Computed values

SevenNet-l3i5 (machine-learned potential) gives Hg3Zn3Se5Te [P3m1] (remark: without LO-TO splitting) a highest zone-center phonon frequency of 196 cm-1.